DFT results

DFT-PBEsol run on C diffusion along the coincidence interface between Cu (111) and the O-terminated (0001) face of α-quartz SiO2, lattices matched 4:1 by surface cells, in-plane rotation 0°, SiO2 lattice strained to fit by 2.8% and 2.8% (remark: the same calculation in r2SCAN missed its lab check; an idealized interface) finished: energy difference between substitutional C and the most stable state of C there = 0.00 eV, energy difference between interstitial C and the most stable state of C there = 0.61 eV
RPBE run on C diffusion along the coincidence interface of Rh(111) with TiN(001), lattices matched 16:11 by surface cells, in-plane rotation 4.3°, TiN lattice strained to fit by 2.4% and -0.8% (remark: the same calculation in r2SCAN missed its lab check; an idealized interface) finished: energy difference between substitutional C and the most stable state of C there = 1.12 eV, energy difference between interstitial C and the most stable state of C there = 0.00 eV
DFT-PBEsol run on C diffusion along the coincidence interface of Ru(0001) with Si-terminated 3C-SiC(111), lattices matched 4:3 by surface cells, in-plane rotation 30°, SiC lattice strained to fit by 1.4% and 1.4% (remark: the same calculation in r2SCAN missed its lab check; an idealized interface) finished: energy difference between substitutional C and the most stable state of C there = 1.44 eV, energy difference between interstitial C and the most stable state of C there = 0.00 eV
RPBE run on C diffusion along the coincidence interface between Cu (111) and the (0001) face of β-Si3N4, lattices matched 9:1 by surface cells, in-plane rotation 0°, Si3N4 lattice strained to fit by -0.3% and -0.3% (remark: the same calculation in r2SCAN missed its lab check; an idealized interface) finished: energy difference between substitutional C and the most stable state of C there = 0.50 eV, energy difference between interstitial C and the most stable state of C there = 0.00 eV
DFT (r2SCAN) run on C diffusion along the coincidence interface of Mo(110) with Si-terminated 3C-SiC(111), lattices matched 6:5 by surface cells, in-plane rotation 19.5°, SiC lattice strained to fit by 2.3% and 0.2% (remark: this method missed its lab check; an idealized interface) finished: energy difference between substitutional C and the most stable state of C there = 0.97 eV, energy difference between interstitial C and the most stable state of C there = 0.00 eV
rev-vdW-DF2 run on C diffusion in Rh (bulk) (remark: the same calculation in r2SCAN missed its lab check) finished: energy difference between substitutional C and the most stable state of C there = 1.45 eV, energy difference between interstitial C and the most stable state of C there = 0.00 eV